Calculated properties

At the r²SCAN+DMFT at 600 K with no U on the anions and a fixed double counting level, trigonal NiFe2Al2Te3 (P-3m1, No. 164) (double counting: fixed, bands: r2scan, kelvin: 600, wavelength: 5000) shows an energy gap of the paramagnetic phase in the DMFT optical-response calculation of 0.0 eV, a DMFT reflectance at 5000 nm of 70 %, an α_DMFT(λ = 5000 nm) of 16.1 per μm, an optical spectral weight ratio SW_DMFT/SW_band (0.5 eV cutoff) of 65 %, a share of incident solar energy absorbed by a flat surface in DMFT of 65 % and a DMFT luminous transmittance of a 10 nm thick metallic film of 50 %.